TiSe$_2$, ultrathin sheet, bilayer, 180° twist, Se on top of Se | LDA | vacuum work function: 5.6 eV